Calculated properties

Q: What does PBEsol give for Sc3SbTe2 (C2/c)?
A: The computed band gap is 0.0 eV.

Task: estimate the HISS result for Ga2NP (Pmc2_1).
Answer: computed band gap 1.5 eV

Task: estimate the r2SCAN result for Na3TeF (Pm-3m).
Answer: computed band gap 3.1 eV

Task: estimate the PBEsol result for Ga3AlIn2N2As4 (P1).
Answer: computed band gap 0.0 eV

Task: estimate the LDA result for Ti2VSi6 (C222).
Answer: computed band gap 0.0 eV

Q: What does HSE12 give for the (100) surface of LaNiAs2 (P4/nmm) (7.9 Å film)?
A: The computed band gap is 0.0 eV.

Q: What does optB86b-vdW give for an InY5Te4(100) slab (I4/m) (9.6 Å film)?
A: The computed band gap is 0.0 eV.

Q: What does HSE06 give for a CuUGe(11-20) slab (P-6m2) (6.1 Å film)?
A: The computed band gap is 0.0 eV.